Simulation summary

## InSbSn2Te5 (space group P21, no. 4)
HSE06 hybrid DFT results
computed smallest direct gap: 1.373 eV

## CdMgTe5Zn3, film, in (010) orientation,, film thickness ~9 Å, plane indexed on the ordered lattice, S replacing the outermost Te atoms
optPBE-vdW results
computed smallest direct gap: 1.467 eV